First-principles data

Within HSE06 on r2SCAN geometries, a Ga atom (bonded to 4 O; 4.00 Å from the defect) at an O vacancy (charge 0; the missing O was bonded to 3 Ga; nearest metals Ga at 1.4 Å, Ga at 1.6 Å, Ga at 2.3 Å, Ga at 3.4 Å and Zn at 3.4 Å) in amorphous Ga-Zn oxide (Ga:Zn = 2:1) (remark: such values missed their lab check; a learned potential made the glass) is found to have a ⁷¹Ga C_Q of -9.7 MHz. A Ga atom (bonded to 4 O; 3.93 Å from the defect) at interstitial H (charge -1; as H on metal; nearest metals Zn at 1.7 Å, In at 2.0 Å, Ga at 2.7 Å, In at 3.2 Å and In at 3.3 Å) in a-InGaZnO (In:Ga:Zn = 2:1:1) was studied in r2SCAN (remark: such values missed their lab check; a learned potential made the glass; usually not the lowest form at this charge), where its ⁷¹Ga C_Q equals -19.5 MHz and its quadrupolar asymmetry parameter ηQ equals 0.42. A Ga atom (neighbours O at 1.82, 1.84 and 1.87 Å; H at 1.62 Å; nearest metal Ga at 3.06 Å; 1.62 Å from the defect) at an O vacancy holding two H (charge +2; as one H on metal and a hydroxyl; the missing O was bonded to 3 In and 1 Ga; nearest metals Ga at 1.9 Å, In at 2.3 Å, In at 2.4 Å, In at 2.6 Å and In at 3.5 Å) in a-InGaZnO4 at a low density of 5.53 g/cm³ was studied in r2SCAN (remark: such values missed their lab check; a learned potential made the glass; includes a lasting rearrangement of the glass), where its ⁷¹Ga C_Q equals 7.5 MHz and its quadrupolar asymmetry parameter ηQ equals 0.52. A Ga atom (bonded to 6 O; 3.44 Å from the defect) at an O vacancy holding two H (charge 0; as two H on metals; the missing O was bonded to 1 In and 3 Ga; nearest metals Ga at 2.1 Å, Ga at 2.1 Å, In at 2.3 Å, Ga at 2.8 Å and In at 3.5 Å) in amorphous indium-gallium oxide (1:5 In:Ga) was studied in r2SCAN (remark: such values missed their lab check; a learned potential made the glass), where its ⁷¹Ga C_Q equals 12.5 MHz and its quadrupolar asymmetry parameter ηQ equals 0.74. A Ga atom (bonded to 4 O; 2.96 Å from the defect) at interstitial H (charge -1; as a hydroxyl; nearest metals Ga at 2.5 Å, Ga at 2.6 Å, Ga at 2.9 Å, Ga at 3.0 Å and Zn at 3.2 Å) in a-InGaZnO (In:Ga:Zn = 1:2:1) was studied in HSE06 on r2SCAN geometries (remark: such values missed their lab check; a learned potential made the glass; metals trap two of the electrons, and in HSE06 such forms are almost never as stable as charge +1), where its ⁷¹Ga C_Q equals 18.9 MHz. Within HSE06 on r2SCAN geometries, a Ga atom (bonded to 4 O; 3.31 Å from the defect) at an O vacancy holding one H (charge +1; as H on metal; the missing O was bonded to 3 In and 1 Ga; nearest metals In at 2.2 Å, In at 2.3 Å, Zn at 2.8 Å, In at 2.8 Å and Ga at 3.3 Å) in a-InGaZnO (In:Ga:Zn = 4:1:1) (remark: such values missed their lab check; a learned potential made the glass; the sign means little, as η is near 1) is found to have a ⁷¹Ga C_Q of 18.7 MHz. Within HSE06 on r2SCAN geometries, a Ga atom (bonded to 5 O; to 4 O without the defect; 3.06 Å from the defect) at an O vacancy holding two H (charge +2; as one H on metal and a hydroxyl; the missing O was bonded to 3 In and 1 Zn; nearest metals In at 2.0 Å, Zn at 2.1 Å, In at 2.3 Å, In at 2.7 Å and Ga at 3.1 Å) in a-InGaZnO (In:Ga:Zn = 4:2:3) (remark: such values missed their lab check; a learned potential made the glass) is found to have a ⁷¹Ga C_Q of 18.7 MHz. Within LAK on r2SCAN geometries, a Ga atom (neighbours O at 1.86, 1.92 and 1.94 Å; H at 1.54 Å; nearest metal Ga at 3.16 Å; 1.54 Å from the defect) at an O vacancy holding one H (charge +1; as H on metal; the missing O was bonded to 3 Ga; nearest metals Ga at 1.7 Å, Ga at 2.5 Å, Ga at 2.6 Å, Ga at 3.6 Å and Ga at 3.6 Å) in Ga2O3 with an amorphous structure (remark: such values missed their lab check; a learned potential made the glass; includes a lasting rearrangement of the glass) is found to have a ⁷¹Ga C_Q of -30.4 MHz and a quadrupolar asymmetry parameter ηQ of 0.53.